At the rev-vdW-DF2 level, WSe<sub>2</sub> (4 ML, layer sequence AbA BcB AbA BcB) (stacking read from the bottom up, capitals denote anions, doped in a symmetric double-gate geometry, carrier temperature 300 K, ions clamped, steps taken as upper minus lower vacuum after extrapolating each to halfway between the outermost atomic planes) (remark: the same calculation in r2SCAN+rVV10 missed its lab check) shows a potential step at an n-type carrier density of 3×10¹³ cm⁻² of -33.5 mV. According to r2SCAN-D4//ωB97X-D3(BJ), the gas-phase dissociation RhOBr → RhO + Br (remark: not checked against measurements) has a bond dissociation energy at 0 K of 3.03 eV. At the PBEsol + Landauer transport level, a CsCl-type NiAl bicrystal with Si-for-Ni substitution at its Σ5 (310)[001] symmetric tilt boundary (solute concentration per unit boundary area: 1.29 nm⁻²) (remark: the same calculation in r2SCAN missed its lab check on pure metals' clean boundaries; may not be converged) shows a ΔRA relative to the clean boundary of 0.115 fΩ m², an area-normalized resistance of 0.671 fΩ m², a R̄ of 40.3 % and a Landauer conductance divided by cross-sectional area of 0.6007 ×10¹⁵ S/m². At the rev-vdW-DF2//r2SCAN+rVV10 level, the reaction Y* + 3 F* + 2 Sn(acac)2(g) → Y vacancy + YF(acac)2(g) + 2 SnF(acac)(g) at a top Y atom (originally bonded to 3 O and 3 F) on fluorinated bixbyite Y<sub>2</sub>O<sub>3</sub>(111), F areal density 3.1 × 10¹⁴ cm⁻² (1.94 nm² slab cell) (remark: r2SCAN+rVV10 missed its lab check on which materials etch) shows an overall reaction energy, normalised to the number of atoms removed of 6.29 eV. At the ωB97M-V//ωB97X-D3(BJ) level, gaseous MoCpCl (name: chloro(cyclopentadienyl)molybdenum) shows a Mo 4d contribution to the orbital from which the electron is removed in vertical ionisation of 84 %, a C 2p contribution to the orbital from which the electron is removed in vertical ionisation of 14 % and a r<sub>rms</sub> of the orbital vacated on vertical ionisation of 1.4 Å. At the ωB97M-V//r2SCAN+rVV10 level, SiH2(NHtBu)2 adsorbed on amorphous Al2O3 with 7.2 F per nm² (coverage 0.45 × 10¹⁴ cm⁻², molecular state) (remark: not checked against measurements; one small patch, and a learned potential made the glass; the surface is metastable, as it has a lower form; a bond of the surface opens) shows an E<sub>ad</sub> (negative values indicate attraction to the surface) of -2.08 eV. At the PBE0-D3(BJ)/SMD//B3LYP-D4 level, the aqueous cleavage of the Al-O bond of Al(OH)2(H2O)-OSi(OH)3 (a cluster model of a silicate of Al) by Cl⁻ (3 further explicit waters, etchant at 1 mol/L, a path on which the metal first binds the new group) (remark: this method missed its lab check; includes the metal's uptake of water; the metal may hold too few waters; forms with a further bridge, which can be much lower, were left out) shows a Gibbs free energy of the reactant complex relative to the separated reactants at 25 °C of -29.2 kJ/mol, a Gibbs free energy difference ΔG at 25 °C of transition state 1 (Al-Cl formation accompanied by H transfer) with respect to the sum of the isolated reactants of 24.9 kJ/mol, a ΔG(INT) relative to isolated reactants (bond unbroken, new metal-bound group other than H₂O, T = 25 °C) of 15.6 kJ/mol, a free energy of the second transition state (Al–O bond breaking) relative to the isolated reactants at 25 °C of 32.2 kJ/mol and a relative free energy of the product complex (PC) at 25 °C, with the sum of the isolated reactants set to zero of 2.0 kJ/mol. At the DD-r2SCAN level, the C<sub>N</sub> defect in aluminum nitride (global-minimum configuration found for each charge state) (remark: not checked against measurements) shows a trap level E<sub>t</sub> − E<sub>v</sub> (+/0) of 1.18 eV, a d(E<sub>T</sub> − E<sub>V</sub>)/dp, +1/0 level of -6 meV/GPa and a pressure coefficient of the (+1/0) transition level relative to the conduction band, as depth below the CBM of 49 meV/GPa.